{"compound": "aqueous reaction of the HF2⁻ ion with Ti(OH)3-NHTi(OH)3 (a model cluster for the oxidised surface of titanium nitride) that breaks the Ti–N bond", "system": "pathway with the entering group first bound to the metal, at 1 M etchant with 3 more explicit waters", "method": "ωB97M-V/C-PCM//B3LYP-D4", "remark": "this method missed its lab check; includes the metal's uptake of water; the metal may hold too few waters; forms with a further bridge, which can be much lower, were left out", "G(reactant complex) − G(separated reactants) at 25 °C [kJ mol⁻¹]": -37.6, "free energy of the Ti–F bond-forming transition state TS1 relative to the isolated reactants at 25 °C [kJ mol⁻¹]": -36.1, "free energy of intermediate 1 (bond not yet cleaved, new ligand other than water bound to the metal) at 25 °C with respect to the separated reactants [kJ mol⁻¹]": -68.3, "Gibbs free energy change ΔG on going from the separated reactants to the second TS (Ti–F bond formation) at 25 °C [kJ mol⁻¹]": -53.2, "ΔG‡ for Ti-N bond cleavage via TS3 measured from the separated reactants at 25 °C [kJ mol⁻¹]": -80.4}
{"compound": "aqueous acid hydrolysis of the Si-H bond of Si(SiH3)2F-H, a cluster model of silicon, with H3O⁺", "system": "microsolvated by 3 extra waters, 1 mol/L etchant, associative route", "method": "DLPNO-CCSD(T)/CBS//B3LYP-D4 plus ωB97M-V/SMD solvation", "remark": "this method missed its lab check; probably too high, as the hydronium must stay beside the bond", "G(reactant complex) − G(separated reactants) at 25 °C [kJ mol⁻¹]": 40.7, "ΔGIM relative to the sum of the isolated reactants (adduct intermediate, T = 25 °C) [kJ mol⁻¹]": 69.8, "ΔG‡ of TS2 measured from the separated reactants at 25 °C (Si–H scission and 2 H transfers) [kJ mol⁻¹]": 120.0, "Gibbs free energy of the product complex relative to the separated reactants at 25 °C [kJ mol⁻¹]": -31.3}
{"compound": "aqueous acid hydrolysis of the Si-H bond of Si(SiH3)2(OH)-H, a cluster model of silicon, with H3O⁺", "system": "extra explicit H2O: 3, etchant: 1 mol/L, pathway: direct, no adduct", "method": "DLPNO-CCSD(T)/CBS//B3LYP-D4 plus ωB97M-V/SMD solvation", "remark": "this method missed its lab check; probably too high, as the hydronium must stay beside the bond", "G(reactant complex) − G(separated reactants) at 25 °C [kJ mol⁻¹]": 30.6, "ΔGTS relative to the free reactants at 25 °C (Si–O formed, Si–H broken, 2 H transferred) [kJ mol⁻¹]": 125.0, "Gibbs free energy of the product complex relative to the separated reactants at 25 °C [kJ mol⁻¹]": -30.7}
{"compound": "the aqueous cleavage of the Ti-O bond of Ti(OH)3-OTi(OH)3 (a cluster model of TiO2) by two HF", "system": "3 further explicit waters, etchant at 1 mol/L, its parts already together, a path on which the metal first binds the new group", "method": "ωB97M-V/C-PCM//B3LYP-D4", "remark": "this method missed its lab check; includes the metal's uptake of water; the metal may hold too few waters; forms with a further bridge, which can be much lower, were left out", "G(reactant complex) − G(separated reactants) at 25 °C [kJ mol⁻¹]": -22.1, "free energy of the Ti–F bond-forming transition state TS1 relative to the isolated reactants at 25 °C [kJ mol⁻¹]": -10.3, "free energy of intermediate 1 (bond not yet cleaved, new ligand other than water bound to the metal) at 25 °C with respect to the separated reactants [kJ mol⁻¹]": -48.9, "Gibbs free energy change ΔG on going from the separated reactants to the second TS (Ti–F bond formation) at 25 °C [kJ mol⁻¹]": -36.8, "G_rel of intermediate 2 after coordination of a new non-water ligand to the metal and before bond cleavage (25 °C, reference: separated reactants) [kJ mol⁻¹]": -101.6, "ΔG‡ for Ti-O bond cleavage via TS3 measured from the separated reactants at 25 °C [kJ mol⁻¹]": -42.5}
{"compound": "attack of HF(aq) that breaks the Si–N bond of Si(OH)3-NHSiH3 (a cluster representing silicon nitride)", "system": "microsolvated by 4 extra waters, 1 mol/L etchant, associative route", "method": "r2SCAN-D4/SMD//B3LYP-D4", "remark": "this method missed its lab check", "G(reactant complex) − G(separated reactants) at 25 °C [kJ mol⁻¹]": 11.9, "free energy of the Si–F bond-forming transition state TS1 relative to the isolated reactants at 25 °C [kJ mol⁻¹]": 43.8, "ΔGIM relative to the sum of the isolated reactants (adduct intermediate, T = 25 °C) [kJ mol⁻¹]": -11.0, "Gibbs energy at 25 °C of the second transition state, where the silicon–nitrogen bond breaks, referenced to infinitely separated reactants [kJ mol⁻¹]": -1.7, "Gibbs free energy of the product complex relative to the separated reactants at 25 °C [kJ mol⁻¹]": -41.1}
{"compound": "Hf-N bond-breaking reaction in wet etching of an oxidized hafnium nitride surface (modeled as the cluster HfF3-NHHf(OH)3) by aqueous HF", "system": "pathway with the entering group first bound to the metal, at 1 M etchant with 3 more explicit waters", "method": "ωB97M-V/SMD//B3LYP-D4", "remark": "this method missed its lab check; includes the metal's uptake of water; the metal may hold too few waters; forms with a further bridge, which can be much lower, were left out", "G(reactant complex) − G(separated reactants) at 25 °C [kJ mol⁻¹]": -178.2, "free energy of the Hf–F bond-forming transition state TS1 relative to the isolated reactants at 25 °C [kJ mol⁻¹]": -147.6, "relative free energy of the pre-cleavage intermediate carrying a new non-aqua ligand on the metal (25 °C, sum of isolated reactants set to zero) [kJ mol⁻¹]": -241.7, "Gibbs energy at 25 °C of the second transition state, where the hafnium–nitrogen bond breaks, referenced to infinitely separated reactants [kJ mol⁻¹]": -171.7, "Gibbs free energy of the product complex relative to the separated reactants at 25 °C [kJ mol⁻¹]": -279.6}
{"compound": "the aqueous cleavage of the Si-N bond of SiF3-N(SiH3)2 (a cluster model of silicon nitride) by H3PO4 with H3O⁺", "system": "3 further explicit waters, etchant at 1 mol/L, its parts already together, associative path", "method": "LC-ωPBE-D3(BJ)/SMD//B3LYP-D4", "remark": "this method missed its lab check", "G(reactant complex) − G(separated reactants) at 25 °C [kJ mol⁻¹]": 36.7, "free energy of the Si–O bond-forming transition state TS1 relative to the isolated reactants at 25 °C [kJ mol⁻¹]": 40.6, "relative Gibbs energy of intermediate 1 (adduct, 25 °C, separated reactants = 0) [kJ mol⁻¹]": 23.5, "Gibbs free energy of the second transition state (H transfer) relative to the separated reactants at 25 °C [kJ mol⁻¹]": 35.9, "Gibbs free energy of the second intermediate (adduct) relative to the separated reactants at 25 °C [kJ mol⁻¹]": 16.9, "ΔG‡ for Si-N bond cleavage via TS3 measured from the separated reactants at 25 °C [kJ mol⁻¹]": 37.3}
{"compound": "the aqueous cleavage of the Si-O bond of SiF-O at a corner of the cube Si8O12, whose other corners bear H (a cluster model of SiO2) by F⁻", "system": "3 further explicit waters, etchant at 1 mol/L, associative path", "method": "r2SCAN-D4/SMD//B3LYP-D4", "remark": "this method missed its lab check", "G(reactant complex) − G(separated reactants) at 25 °C [kJ mol⁻¹]": 33.4, "free energy of the Si–F bond-forming transition state TS1 relative to the isolated reactants at 25 °C [kJ mol⁻¹]": 37.5, "ΔGIM relative to the sum of the isolated reactants (adduct intermediate, T = 25 °C) [kJ mol⁻¹]": 16.0, "Gibbs energy at 25 °C of the second transition state, where the silicon–oxygen bond breaks, referenced to infinitely separated reactants [kJ mol⁻¹]": 58.3, "Gibbs free energy of the product complex relative to the separated reactants at 25 °C [kJ mol⁻¹]": 1.4}
{"compound": "reaction of aqueous OH⁻ with the B(NH2)2–NHB(NH2)2 cluster (BN model) breaking the B–N bond", "system": "microsolvated by 3 extra waters, 1 mol/L etchant, associative route", "method": "ωB97M-V/SMD//B3LYP-D4", "remark": "this method missed its lab check", "G(reactant complex) − G(separated reactants) at 25 °C [kJ mol⁻¹]": 32.5, "free energy of the B–O bond-forming transition state TS1 relative to the isolated reactants at 25 °C [kJ mol⁻¹]": 97.1, "relative Gibbs energy of intermediate 1 (adduct, 25 °C, separated reactants = 0) [kJ mol⁻¹]": 58.1, "Gibbs free energy of the second transition state (H transfer) relative to the separated reactants at 25 °C [kJ mol⁻¹]": 75.9, "Gibbs free energy of the second intermediate (adduct) relative to the separated reactants at 25 °C [kJ mol⁻¹]": 67.7, "ΔG‡ for B-N bond cleavage via TS3 measured from the separated reactants at 25 °C [kJ mol⁻¹]": 73.1}
{"compound": "the aqueous cleavage of the Si-O bond of Si-OH at a corner of the cage Si4O6, whose other corners bear H (a cluster model of SiO2) by water (helped by H3PO4)", "system": "3 further explicit waters, etchant at 1 mol/L, associative path", "method": "PBE0-D3(BJ)/SMD//B3LYP-D4", "remark": "this method missed its lab check", "G(reactant complex) − G(separated reactants) at 25 °C [kJ mol⁻¹]": 8.1, "free energy of the Si–O bond-forming transition state TS1 relative to the isolated reactants at 25 °C [kJ mol⁻¹]": 47.9, "relative Gibbs energy of intermediate 1 (adduct, 25 °C, separated reactants = 0) [kJ mol⁻¹]": 34.7, "G_rel of the 3rd intermediate (adduct, T = 25 °C, zero at isolated reactants) [kJ mol⁻¹]": 34.9, "ΔG(isolated reactants → Si–O cleavage TS4) at 25 °C [kJ mol⁻¹]": 47.6, "Gibbs free energy of the product complex relative to the separated reactants at 25 °C [kJ mol⁻¹]": 11.6}
{"compound": "aqueous hydrolysis, with H3PO4 assisting, of the Si-O bond joining Si(OH)3 and OSi(CH3)3 in a silylated-oxide or low-k-film cluster model", "system": "microsolvated by 3 extra waters, 1 mol/L etchant, associative route", "method": "r2SCAN-D4/SMD//B3LYP-D4", "remark": "this method missed its lab check", "G(reactant complex) − G(separated reactants) at 25 °C [kJ mol⁻¹]": 12.2, "activation free energy ΔG‡ from the isolated reactants to TS1 at 25 °C (H transfer with formation of the Si-O bond) [kJ mol⁻¹]": 68.9, "relative Gibbs energy of intermediate 1 (adduct, 25 °C, separated reactants = 0) [kJ mol⁻¹]": 63.7, "Gibbs free energy change from the isolated reactants to the second transition state (involving 2 H transfers) at 25 °C [kJ mol⁻¹]": 71.6, "Gibbs free energy of the second intermediate (adduct) relative to the separated reactants at 25 °C [kJ mol⁻¹]": 73.9, "Gibbs free energy of the product complex relative to the separated reactants at 25 °C [kJ mol⁻¹]": 27.8}
{"compound": "Zr–N bond breaking by HF(aq) aided by H3O⁺(aq) at an oxidized zirconium nitride surface (cluster model: ZrF3-NH2)", "system": "explicit solvation by 3 extra waters, 1 molar etchant in preassociated form, bond from metal to entering group formed first", "method": "PBE0-D3(BJ)/SMD//B3LYP-D4", "remark": "this method missed its lab check; includes the metal's uptake of water; the metal may hold too few waters", "G(reactant complex) − G(separated reactants) at 25 °C [kJ mol⁻¹]": -137.0, "activation free energy ΔG‡ from the isolated reactants to TS1 at 25 °C (H transfer with formation of the Zr-F bond) [kJ mol⁻¹]": -115.0, "relative free energy of the pre-cleavage intermediate carrying a new non-aqua ligand on the metal (25 °C, sum of isolated reactants set to zero) [kJ mol⁻¹]": -158.7, "Gibbs free energy of TS2 (Zr–N bond cleavage with H transfer) relative to the separated reactants at 25 °C [kJ mol⁻¹]": -101.2, "Gibbs free energy of the product complex relative to the separated reactants at 25 °C [kJ mol⁻¹]": -204.6}
{"compound": "aqueous-phase Si–Ge bond scission in the SiGe cluster model SiH2(GeH3)-GeH3 by HF in the presence of acetic acid", "system": "microsolvated by 3 additional H2O, c(preassociated etchant) = 1 mol/L, associative path", "method": "ωB97M-V/C-PCM//B3LYP-D4", "remark": "this method missed its lab check", "G(reactant complex) − G(separated reactants) at 25 °C [kJ mol⁻¹]": 41.0}
{"compound": "the aqueous cleavage of the Ta-O bond of TaO(OH)2-OTaO(OH)2 (a cluster model of Ta2O5) by water", "system": "3 further explicit waters, in pure water, hydrolysis", "method": "LC-ωPBE-D3(BJ)/SMD//B3LYP-D4", "remark": "this method missed its lab check; includes the metal's uptake of water; the metal may hold too few waters; forms with a further bridge, which can be much lower, were left out", "G(reactant complex) − G(separated reactants) at 25 °C [kJ mol⁻¹]": -96.6, "G_rel(TS) referenced to separated reactants, Ta-O bond cleavage plus H transfer, 25 °C [kJ mol⁻¹]": -40.5}
{"compound": "aqueous Si-Si bond oxidation reaction SiH2(SiH3)-SiH3 + H2O2 (cluster model of silicon)", "system": "1 additional explicit water molecule(s), etchant 1 mol/L, stepwise oxidation", "method": "DLPNO-CCSD(T)/CBS//B3LYP-D4 plus ωB97M-V/SMD solvation", "remark": "this method missed its lab check", "G(reactant complex) − G(separated reactants) at 25 °C [kJ mol⁻¹]": 27.8, "free energy of the Si–O bond-forming transition state TS1 relative to the isolated reactants at 25 °C [kJ mol⁻¹]": 149.1, "Gibbs energy change on forming the intermediate (bond not yet broken) from the isolated reactants at 25 °C [kJ mol⁻¹]": 144.8, "free energy of the second transition state (formation of the Si-O bond with cleavage of the Si-Si and O-O bonds) with respect to the isolated reactants at 25 °C [kJ mol⁻¹]": 147.7, "Gibbs free energy of the product complex relative to the separated reactants at 25 °C [kJ mol⁻¹]": -473.6}
{"compound": "aqueous germanium–germanium bond oxidation in the Ge(GeH3)2(OH)–GeH3 cluster model of Ge with ClO⁻ as the oxidant", "system": "concerted oxidation with 3 additional explicit waters, etchant concentration 1 mol L⁻¹", "method": "ωB97M-V/C-PCM//B3LYP-D4", "remark": "this method missed its lab check", "G(reactant complex) − G(separated reactants) at 25 °C [kJ mol⁻¹]": 25.7, "Gibbs energy of the transition state relative to the separated reactants (2 Ge-O bonds form, Ge-Ge breaks and O-Cl breaks, 25 °C) [kJ/mol]": 84.1, "Gibbs free energy of the product complex relative to the separated reactants at 25 °C [kJ mol⁻¹]": -327.5}
{"compound": "aqueous cleavage of the Si-P bond of Si(OH)3-PH2 (a cluster model of phosphorus-doped silicon) by F⁻", "system": "microsolvated by 3 extra waters, 1 mol/L etchant, associative route", "method": "DLPNO-CCSD(T)/CBS//B3LYP-D4 plus ωB97M-V/SMD solvation", "remark": "this method missed its lab check", "G(reactant complex) − G(separated reactants) at 25 °C [kJ mol⁻¹]": 14.5, "free energy of the Si–F bond-forming transition state TS1 relative to the isolated reactants at 25 °C [kJ mol⁻¹]": 38.5, "relative Gibbs energy of intermediate 1 (adduct, 25 °C, separated reactants = 0) [kJ mol⁻¹]": 25.7, "Gibbs energy at 25 °C of the second transition state, where the silicon–phosphorus bond breaks, referenced to infinitely separated reactants [kJ mol⁻¹]": 32.4, "relative free energy of the bond-cleaved second intermediate bearing a new group on its center (25 °C, sum of isolated reactants set to zero) [kJ mol⁻¹]": 5.4, "free energy of the third activated complex (H transfer) relative to the sum of the individual reactant free energies at 25 °C [kJ mol⁻¹]": 12.1}
{"compound": "Ge–O bond cleavage in Ge(OH)F2-OSiH3 (a cluster model of SiGe oxide) by aqueous HF2⁻", "system": "microsolvated by 3 extra waters, 1 mol/L etchant, associative route", "method": "ωB97M-V/C-PCM//B3LYP-D4", "remark": "this method missed its lab check", "G(reactant complex) − G(separated reactants) at 25 °C [kJ mol⁻¹]": 19.3, "relative Gibbs energy of intermediate 1 (adduct, 25 °C, separated reactants = 0) [kJ mol⁻¹]": -38.2, "ΔG(separated reactants → TS2) for Ge–F bond formation with transfer of H at 25 °C [kJ mol⁻¹]": -17.8, "Gibbs free energy of the second intermediate (adduct) relative to the separated reactants at 25 °C [kJ mol⁻¹]": -38.5, "G_rel of the 3rd intermediate (adduct, T = 25 °C, zero at isolated reactants) [kJ mol⁻¹]": -54.2, "ΔG(isolated reactants → Ge–O cleavage TS4) at 25 °C [kJ mol⁻¹]": -27.4}
{"compound": "HF2⁻-mediated W–O bond scission in the WO3 model cluster WO2(OH)-OWO2OH in water", "system": "pathway with the entering group first bound to the metal, at 1 M etchant with 2 more explicit waters", "method": "ωB97M-V/SMD//B3LYP-D4", "remark": "this method missed its lab check; includes the metal's uptake of water; the metal may hold too few waters; forms with a further bridge, which can be much lower, were left out", "G(reactant complex) − G(separated reactants) at 25 °C [kJ mol⁻¹]": -46.8, "free energy of the W–F bond-forming transition state TS1 relative to the isolated reactants at 25 °C [kJ mol⁻¹]": -35.2, "free energy of intermediate 1 (bond not yet cleaved, new ligand other than water bound to the metal) at 25 °C with respect to the separated reactants [kJ mol⁻¹]": -63.8, "ΔG(separated reactants → TS2) for W–F bond formation with transfer of H at 25 °C [kJ mol⁻¹]": -52.0, "G_rel of intermediate 2 after coordination of a new non-water ligand to the metal and before bond cleavage (25 °C, reference: separated reactants) [kJ mol⁻¹]": -97.7, "Gibbs free energy of the product complex relative to the separated reactants at 25 °C [kJ mol⁻¹]": -71.8}
{"compound": "the aqueous cleavage of the Al-N bond of AlCl2(H2O)-NHAl(OH)2(H2O) (a cluster model of AlN) by H3PO4", "system": "3 further explicit waters, etchant at 1 mol/L, a path on which the metal first binds the new group", "method": "ωB97M-V/C-PCM//B3LYP-D4", "remark": "this method missed its lab check; includes the metal's uptake of water; the metal may hold too few waters; forms with a further bridge, which can be much lower, were left out", "G(reactant complex) − G(separated reactants) at 25 °C [kJ mol⁻¹]": -31.1, "free energy of the Al–O bond-forming transition state TS1 relative to the isolated reactants at 25 °C [kJ mol⁻¹]": -19.0, "relative free energy of the pre-cleavage intermediate carrying a new non-aqua ligand on the metal (25 °C, sum of isolated reactants set to zero) [kJ mol⁻¹]": -61.7, "Gibbs energy at 25 °C of the second transition state, where the aluminum–nitrogen bond breaks, referenced to infinitely separated reactants [kJ mol⁻¹]": 3.9, "Gibbs free energy of the product complex relative to the separated reactants at 25 °C [kJ mol⁻¹]": -114.7}
{"compound": "B(OH)2-OSi(OH)3 + OH⁻ reaction in water (B–O cleavage, borosilicate glass cluster model)", "system": "microsolvated by 6 extra waters, 1 mol/L etchant, associative route", "method": "PBE0-D3(BJ)/SMD//B3LYP-D4", "remark": "this method missed its lab check", "G(reactant complex) − G(separated reactants) at 25 °C [kJ mol⁻¹]": -34.7, "free energy of the B–O bond-forming transition state TS1 relative to the isolated reactants at 25 °C [kJ mol⁻¹]": 4.8, "relative Gibbs energy of intermediate 1 (adduct, 25 °C, separated reactants = 0) [kJ mol⁻¹]": -4.6, "Gibbs free energy change from the isolated reactants to the second transition state (involving 2 H transfers) at 25 °C [kJ mol⁻¹]": -2.8, "Gibbs free energy of the second intermediate (adduct) relative to the separated reactants at 25 °C [kJ mol⁻¹]": -35.2, "ΔG‡ for B-O bond cleavage via TS3 measured from the separated reactants at 25 °C [kJ mol⁻¹]": 6.0}
{"compound": "aqueous cleavage of the Si-O bond of Si(OH)2-O in the ring Si(OH)2O(SiH2O)4 (a cluster model of SiO2) by two HF", "system": "microsolvated by 3 additional H2O, c(preassociated etchant) = 1 mol/L, associative path", "method": "LC-ωPBE-D3(BJ)/SMD//B3LYP-D4", "remark": "this method missed its lab check", "G(reactant complex) − G(separated reactants) at 25 °C [kJ mol⁻¹]": 27.4, "G(TS1) − ΣG(isolated reactants) at 25 °C (Si–F bond formation and 2 H transfers) [kJ mol⁻¹]": 53.4, "relative Gibbs energy of intermediate 1 (adduct, 25 °C, separated reactants = 0) [kJ mol⁻¹]": 39.3, "Gibbs free energy of the second transition state (H transfer) relative to the separated reactants at 25 °C [kJ mol⁻¹]": 44.0, "Gibbs free energy of the second intermediate (adduct) relative to the separated reactants at 25 °C [kJ mol⁻¹]": 39.6, "Gibbs free energy of the product complex relative to the separated reactants at 25 °C [kJ mol⁻¹]": 18.9}
{"compound": "H3O⁺-mediated Si–O bond hydrolysis in Si(CH3)F2–OSiH3 (low-k SiCOH cluster model) in aqueous solution", "system": "microsolvated by 3 extra waters, 1 mol/L etchant, associative route", "method": "DLPNO-CCSD(T)/CBS//B3LYP-D4 plus ωB97M-V/SMD solvation", "remark": "this method missed its lab check; probably too high, as the hydronium must stay beside the bond", "G(reactant complex) − G(separated reactants) at 25 °C [kJ mol⁻¹]": 41.4, "relative Gibbs energy of intermediate 1 (adduct, 25 °C, separated reactants = 0) [kJ mol⁻¹]": 89.8, "Gibbs free energy of the second transition state (H transfer) relative to the separated reactants at 25 °C [kJ mol⁻¹]": 105.8, "Gibbs free energy of the second intermediate (adduct) relative to the separated reactants at 25 °C [kJ mol⁻¹]": 94.4, "Gibbs free energy of the product complex relative to the separated reactants at 25 °C [kJ mol⁻¹]": 62.8}
{"compound": "Si–O bond cleavage in Si(OSiH3)3-OSiH3 (a cluster model of SiO2) by H3PO4 together with H3O⁺ in aqueous solution", "system": "microsolvated by 3 additional H2O, c(preassociated etchant) = 1 mol/L, associative path", "method": "ωB97M-V/SMD//B3LYP-D4", "remark": "this method missed its lab check", "G(reactant complex) − G(separated reactants) at 25 °C [kJ mol⁻¹]": 42.0, "G(TS1) − ΣG(isolated reactants) at 25 °C (Si–O bond formation and 2 H transfers) [kJ mol⁻¹]": 75.2, "ΔGIM relative to the sum of the isolated reactants (adduct intermediate, T = 25 °C) [kJ mol⁻¹]": 67.5, "Gibbs energy at 25 °C of the second transition state, where the silicon–oxygen bond breaks, referenced to infinitely separated reactants [kJ mol⁻¹]": 81.1, "Gibbs free energy of the product complex relative to the separated reactants at 25 °C [kJ mol⁻¹]": 41.7}
{"compound": "the aqueous cleavage of the Si-O bond of SiH2(SiH3)-OH (a cluster model of silicon) by water (helped by H3PO4)", "system": "3 further explicit waters, etchant at 1 mol/L, associative path", "method": "ωB97M-V/C-PCM//B3LYP-D4", "remark": "this method missed its lab check", "G(reactant complex) − G(separated reactants) at 25 °C [kJ mol⁻¹]": 28.6, "ΔGIM relative to the sum of the isolated reactants (adduct intermediate, T = 25 °C) [kJ mol⁻¹]": 67.5, "Gibbs free energy of TS2 (Si–O bond cleavage with H transfer) relative to the separated reactants at 25 °C [kJ mol⁻¹]": 70.7, "Gibbs free energy of the product complex relative to the separated reactants at 25 °C [kJ mol⁻¹]": 21.9}
{"compound": "OH⁻ attack, with N(CH3)4⁺, on the Si-Si bond of Si(OH)F-Si in water, at an edge site of a ten-atom Si cluster capped with H that models a Si(100) surface", "system": "microsolvated by 3 additional H2O, c(preassociated etchant) = 1 mol/L, associative path", "method": "ωB97M-V/SMD//B3LYP-D4", "remark": "this method missed its lab check", "G(reactant complex) − G(separated reactants) at 25 °C [kJ mol⁻¹]": -35.6, "G(TS1) − ΣG(isolated reactants) at 25 °C (Si–O bond formation and 2 H transfers) [kJ mol⁻¹]": 20.2, "relative Gibbs energy of intermediate 1 (adduct, 25 °C, separated reactants = 0) [kJ mol⁻¹]": -35.1, "free energy of the Si–Si cleavage transition state TS2 at 25 °C relative to the reactants at infinite separation [kJ mol⁻¹]": -34.0, "relative free energy of the bond-cleaved second intermediate bearing a new group on its center (25 °C, sum of isolated reactants set to zero) [kJ mol⁻¹]": -56.6, "free energy of the third activated complex (H transfer) relative to the sum of the individual reactant free energies at 25 °C [kJ mol⁻¹]": -41.0}
{"compound": "aqueous cleavage of the Si-O bond of SiF-O at a bridgehead of the cage Si(OSiH2O)3SiH (a cluster model of SiO2) by HF", "system": "microsolvated by 3 extra waters, 1 mol/L etchant, associative route", "method": "PBE0-D3(BJ)/SMD//B3LYP-D4", "remark": "this method missed its lab check", "G(reactant complex) − G(separated reactants) at 25 °C [kJ mol⁻¹]": 36.1, "activation free energy ΔG‡ from the isolated reactants to TS1 at 25 °C (H transfer with formation of the Si-F bond) [kJ mol⁻¹]": 60.4, "relative Gibbs energy of intermediate 1 (adduct, 25 °C, separated reactants = 0) [kJ mol⁻¹]": 41.5, "Gibbs free energy of the second intermediate (adduct) relative to the separated reactants at 25 °C [kJ mol⁻¹]": 43.4, "ΔG‡ for Si-O bond cleavage via TS3 measured from the separated reactants at 25 °C [kJ mol⁻¹]": 45.9, "Gibbs free energy of the product complex relative to the separated reactants at 25 °C [kJ mol⁻¹]": 14.0}
{"compound": "silicon nitride wet-etch step in which H2O cleaves the Si-N bond of the model cluster SiF3-NHSi(OH)3 in aqueous solution", "system": "associative pathway in pure water, 3 extra explicit H2O", "method": "ωB97M-V/SMD//B3LYP-D4", "remark": "this method missed its lab check", "G(reactant complex) − G(separated reactants) at 25 °C [kJ mol⁻¹]": 5.6, "free energy of the Si–O bond-forming transition state TS1 relative to the isolated reactants at 25 °C [kJ mol⁻¹]": 17.9, "relative Gibbs energy of intermediate 1 (adduct, 25 °C, separated reactants = 0) [kJ mol⁻¹]": 2.7, "Gibbs free energy of the second intermediate (adduct) relative to the separated reactants at 25 °C [kJ mol⁻¹]": 9.3, "free energy of the third activated complex (H transfer) relative to the sum of the individual reactant free energies at 25 °C [kJ mol⁻¹]": 16.8, "G_rel of the 3rd intermediate (adduct, T = 25 °C, zero at isolated reactants) [kJ mol⁻¹]": -15.1}
{"compound": "Si etch reaction in which HF2⁻(aq) accompanied by NH4⁺(aq) cleaves the Si-Si bond of the model cluster SiH(SiH3)(OH)-SiH3", "system": "microsolvated by 3 additional H2O, c(preassociated etchant) = 1 mol/L, associative path", "method": "PBE0-D3(BJ)/SMD//B3LYP-D4", "remark": "this method missed its lab check", "G(reactant complex) − G(separated reactants) at 25 °C [kJ mol⁻¹]": 16.1, "G(TS1) − ΣG(isolated reactants) at 25 °C (Si–F bond formation and 2 H transfers) [kJ mol⁻¹]": 61.2, "ΔGIM relative to the sum of the isolated reactants (adduct intermediate, T = 25 °C) [kJ mol⁻¹]": 39.4, "ΔG‡ of TS2 for Si–Si scission with 3 H transfers at 25 °C, measured from the separated reactants [kJ mol⁻¹]": 82.8, "Gibbs free energy of the product complex relative to the separated reactants at 25 °C [kJ mol⁻¹]": -72.6}
{"compound": "Si–N bond scission in SiF3-N(CH3)2, a molecular model of SiCN, via acidic hydrolysis with H3O⁺ in water", "system": "microsolvated by 3 extra waters, 1 mol/L etchant, associative route", "method": "ωB97M-V/SMD//B3LYP-D4", "remark": "this method missed its lab check", "G(reactant complex) − G(separated reactants) at 25 °C [kJ mol⁻¹]": 39.6, "activation free energy ΔG‡ from the isolated reactants to TS1 at 25 °C (H transfer with formation of the Si-O bond) [kJ mol⁻¹]": 46.7, "ΔGIM relative to the sum of the isolated reactants (adduct intermediate, T = 25 °C) [kJ mol⁻¹]": -36.4, "Gibbs free energy of TS2 (Si–N bond cleavage with H transfer) relative to the separated reactants at 25 °C [kJ mol⁻¹]": 13.2, "Gibbs free energy of the product complex relative to the separated reactants at 25 °C [kJ mol⁻¹]": -86.8}
{"compound": "the aqueous cleavage of the Si-O bond of Si(CH3)2(OH)-OSi(OH)3 (a cluster model of a low-k organosilicate) by HO2⁻ (keeping its O-O bond)", "system": "3 further explicit waters, etchant at 1 mol/L, associative path", "method": "ωB97M-V/C-PCM//B3LYP-D4", "remark": "this method missed its lab check", "G(reactant complex) − G(separated reactants) at 25 °C [kJ mol⁻¹]": -29.7, "activation free energy ΔG‡ from the isolated reactants to TS1 at 25 °C (H transfer with formation of the Si-O bond) [kJ mol⁻¹]": 35.1, "ΔGIM relative to the sum of the isolated reactants (adduct intermediate, T = 25 °C) [kJ mol⁻¹]": 16.8, "Gibbs energy at 25 °C of the second transition state, where the silicon–oxygen bond breaks, referenced to infinitely separated reactants [kJ mol⁻¹]": 38.1, "Gibbs free energy of the product complex relative to the separated reactants at 25 °C [kJ mol⁻¹]": -7.0}
{"compound": "aqueous cleavage of the Si-O bond of Si(C(CH3)3)(OH)2-OSiH3 (a cluster model of a low-k film or a silane's monolayer) by HF", "system": "microsolvated by 3 extra waters, 1 mol/L etchant, associative route", "method": "r2SCAN-D4/SMD//B3LYP-D4", "remark": "this method missed its lab check", "G(reactant complex) − G(separated reactants) at 25 °C [kJ mol⁻¹]": 13.6, "activation free energy ΔG‡ from the isolated reactants to TS1 at 25 °C (H transfer with formation of the Si-F bond) [kJ mol⁻¹]": 71.2, "relative Gibbs energy of intermediate 1 (adduct, 25 °C, separated reactants = 0) [kJ mol⁻¹]": 64.4, "Gibbs free energy of the second intermediate (adduct) relative to the separated reactants at 25 °C [kJ mol⁻¹]": 58.2, "Gibbs free energy of the product complex relative to the separated reactants at 25 °C [kJ mol⁻¹]": 3.4}